First-principles data

r²SCAN+rVV10 run on bare Ru(0001), reaction MoCp2H2 → MoH(C5H5)2* + H* (MoCp2H2 = bis(cyclopentadienyl)dihydridomolybdenum), 1.01 nm² cell (remark: a structure isn't fully relaxed) finished: d_TS(Mo–H) of the bond cleaved in the reaction = 2.21 Å, TS imaginary frequency (lower bound) = 545 1/cm